Ta4ReWMnCr [Pmm2], m/n superlattice, m = 3, n = 3 / DFT-PBEsol / E_f: -0.2 eV atom⁻¹
Ti4InPb [Amm2], m/n superlattice, m = 1, n = 1 / rev-vdW-DF2 (remark: doubtful: it includes the strain energy of another functional's geometry) / E_f: -0.1 eV atom⁻¹